DFT results

amorphous oxide with a metal composition of In:Ga:Zn = 2:3:1, In atom (bonded to 5 O; to 6 O without the defect; 2.25 Å from the defect) at an O vacancy with one H 2.9 Å away (charge -1; as H on metal; the missing O was bonded to 1 In and 2 Ga; the metals nearest to the vacant site are Ga at 1.4 Å, Ga at 1.6 Å, In at 2.2 Å, Ga at 2.8 Å and Ga at 3.5 Å); r2SCAN meta-GGA (remark: such values missed their lab check, which had only other elements; a learned potential made the glass; metals trap two of the electrons, and in HSE06 such forms are almost never as stable as charge +1); C_Q(¹¹⁵In) 309 MHz; EFG asymmetry parameter η 0.68
amorphous In-Zn-O with In:Zn = 1:3, In atom (bonded to 5 O; 2.56 Å from the defect) at interstitial H (charge +1; as a hydroxyl; nearest metals Zn at 2.4 Å, Zn at 2.5 Å, In at 2.6 Å, In at 2.7 Å and In at 2.7 Å); r2SCAN meta-GGA (remark: such values missed their lab check, which had only other elements; a learned potential made the glass; the sign means little, as η is near 1); C_Q(¹¹⁵In) 247 MHz; EFG asymmetry parameter η 0.93